Computed values

HSE06 run on NiAgSe₃ in C2/m, (010)-oriented surface, 17.3 Å film (remark: doubtful: it includes the strain energy of another functional's geometry) finished: surface energy = 0.75 J/m2